DFT results

Task: estimate the PBEsol + transition-state theory with r2SCAN vibrations result for AlRe2 (I4/mmm, No. 139) (Re excess of 0.2 at.%) (remark: the same calculation in r2SCAN missed its lab check on diffusion in compounds; a lower path may exist).
Answer: Arrhenius activation energy of the c-axis mass-transport diffusion coefficient of Re (not the tracer coefficient) at 300 °C 6.51 eV, log10 of the mass-transport (non-tracer) diffusion coefficient of Re along the c axis in cm²/s at 100 °C -88.4, log10 of the mass-transport (non-tracer) diffusion coefficient of Re along the c axis in cm²/s at 300 °C -58.0 and log10 of the mass-transport (non-tracer) diffusion coefficient of Re along the c axis in cm²/s at 400 °C -49.4